First-principles data

## NbSiC2 [Cm, monoclinic], antimony dopant on a silicon site (site 2 of 2), 12.5% Sb-doped, at a (11-20) biaxial strain of +1.2% (ordered structure's axes)
GGA-PBE results
a: 5.642 Å
unit-cell parameter b: 3.236 Å
unit-cell parameter c: 11.15 Å
average nearest-neighbor distance at the 4-coordinate dopant site: 2.126 Å
volumetric strain based on volume per atom: 1.274 %

## MoSeTe [P63mc]
PBE+D3(BJ) results
a: 3.381 Å
unit-cell parameter c: 13.14 Å
calculated density: 7.725 g/cc
mean nearest-neighbour distance: 2.593 Å
mean interlayer d-spacing: 6.570 Å

## TaAsO [P21/c]
r²SCAN results
a: 6.010 Å
unit-cell parameter b: 5.715 Å
unit-cell parameter c: 5.490 Å
calculated density: 9.703 g/cc
mean nearest-neighbour distance: 2.198 Å
conventional unit cell angle β: 99.30 degrees

## NbWSe3Te [P3m1], Bi substituting for Nb, 1 in 4
PBE+D3(BJ) results
a: 3.386 Å
unit-cell parameter c: 13.42 Å
average nearest-neighbor distance at the 6-coordinate dopant site: 2.967 Å
volumetric strain based on volume per atom: 2.850 %

## AlGa2As3 [P3m1]
r²SCAN results
a: 4.010 Å
unit-cell parameter c: 9.820 Å
calculated density: 4.750 g/cc
mean nearest-neighbour distance: 2.454 Å
min. internuclear distance: 2.452 Å

## GeC3 [P-4m2, tetragonal]
GGA-PBEsol results
a: 2.838 Å
unit-cell parameter c: 4.227 Å
calculated density: 5.299 g/cc
mean nearest-neighbour distance: 1.715 Å
C–neighbour distance averaged over the 4 closest atoms: 1.736 Å

## ordered AgCl0.6Br0.4 [Immm, orthorhombic]
GGA-PBEsol results
a: 3.922 Å
unit-cell parameter b: 5.552 Å
unit-cell parameter c: 19.51 Å
calculated density: 6.298 g/cc
mean nearest-neighbour distance: 2.731 Å
min. internuclear distance: 2.708 Å

## CoPtAl2 [P4/mmm, tetragonal], manganese dopant on a cobalt site, 1 of 8 replaced
GGA-PBEsol results
a: 2.974 Å
unit-cell parameter c: 5.804 Å
average nearest-neighbor distance at the 8-coordinate dopant site: 2.479 Å
volumetric strain based on volume per atom: -0.024 %

## Cu6AlSn [Pmm2]
GGA-PBEsol results
a: 4.234 Å
unit-cell parameter b: 5.311 Å
unit-cell parameter c: 4.587 Å

## 3C-carborundum [F-43m, cubic], germanium dopant on a carbon site, 1 of 16 replaced
GGA-PBEsol results
a: 4.428 Å
average nearest-neighbor distance at the 4-coordinate dopant site: 2.191 Å
volumetric strain based on volume per atom: 5.014 %

## MgCdSSe [R3m, rhombohedral], phosphorus dopant on a sulfur site, 1 of 7 replaced
GGA-PBEsol results
a: 4.191 Å
unit-cell parameter c: 20.09 Å
average nearest-neighbor distance at the 4-coordinate dopant site: 2.528 Å
volumetric strain based on volume per atom: 0.403 %

## YPtGe [F-43m, cubic]
r²SCAN results
a: 6.416 Å
calculated density: 8.967 g/cc
mean nearest-neighbour distance: 2.778 Å
Ge–neighbour distance averaged over the 4 closest atoms: 2.778 Å

## HfSSe [P-6m2, hexagonal]
r2SCAN+D3(BJ) results
a: 3.579 Å
unit-cell parameter c: 12.73 Å

## Hf4CN2 [Cmme, orthorhombic]
GGA-PBEsol results
a: 6.397 Å
unit-cell parameter b: 9.104 Å
unit-cell parameter c: 6.396 Å

## ordered MoS1.75Te0.25 [Pm, monoclinic], iron dopant on a molybdenum site (site 1 of 4), x_Fe = 25%
PBE+D3(BJ) results
a: 5.509 Å
unit-cell parameter b: 3.144 Å
unit-cell parameter c: 12.31 Å
average nearest-neighbor distance at the 6-coordinate dopant site: 2.401 Å
volumetric strain based on volume per atom: -2.075 %

## Sc2Ge2Se5 [P-3m1, trigonal]
rVV10 results
a: 3.971 Å
unit-cell parameter c: 16.07 Å
calculated density: 4.768 g/cc
mean nearest-neighbour distance: 2.756 Å
Sc–neighbour distance averaged over the 6 closest atoms: 2.773 Å

## double perovskite LiSr2ReO6 [I4/m, tetragonal]
GGA-PBEsol results
a: 5.510 Å
unit-cell parameter c: 7.972 Å
calculated density: 6.373 g/cc
mean nearest-neighbour distance: 2.041 Å
Sr–neighbour distance averaged over the 12 closest atoms: 2.785 Å

## CdHg2Te3 [P3m1, trigonal], arsenic dopant on a tellurium site (next to 1 Cd and 3 Hg), 1 of 12 replaced
r²SCAN results
a: 4.622 Å
unit-cell parameter c: 11.25 Å
average nearest-neighbor distance at the 4-coordinate dopant site: 2.587 Å
volumetric strain based on volume per atom: -2.310 %

## W2CoNi [Pmmm, orthorhombic]
GGA-PBE results
a: 2.670 Å
unit-cell parameter b: 3.733 Å
unit-cell parameter c: 5.329 Å
calculated density: 15.18 g/cc
mean nearest-neighbour distance: 2.645 Å
min. internuclear distance: 2.637 Å

## AgCuSn [I4/mmm, tetragonal]
r²SCAN results
a: 4.184 Å
unit-cell parameter c: 12.62 Å

## LuScSbBi [R3m]
GGA-PBE results
a: 4.283 Å
unit-cell parameter c: 21.02 Å
calculated density: 8.215 g/cc
mean nearest-neighbour distance: 2.998 Å
min. internuclear distance: 2.967 Å

## ordered PbSe0.5Te0.5 [Pm, monoclinic]
r²SCAN results
a: 7.787 Å
unit-cell parameter b: 4.495 Å
unit-cell parameter c: 11.05 Å

## Sr2TiSnO6 [I4/m, tetragonal]
GGA-PBE results
a: 5.650 Å
unit-cell parameter c: 8.105 Å

## HfSiSe [Pmmn], under -1% of biaxial strain in the (100) plane
GGA-PBEsol results
a: 3.548 Å
unit-cell parameter b: 3.610 Å
unit-cell parameter c: 8.110 Å